DFT results

SevenNet-l3i5 (machine-learned potential) predicts that In8N7P (Cm) has a minimum optical phonon frequency ω_min at the Γ point (imaginary modes negative) of 50.46 cm⁻¹.
PBEsol gives ordered Sn0.375Si0.125Ge0.5 (Cm, monoclinic) a V/N of 27 Å3/atom.
PBEsol predicts that GePbCSn (P3m1) (-1.5% biaxial strain in the (0001) plane) has a strain energy per atom of 4.766 meV/atom and a mean in-plane stress (negative in compression) of -2.075 GPa.
r2SCAN gives an atomically thin sheet of WVS2Te2 (remark: doubtful) a work function φ of 4.6 eV.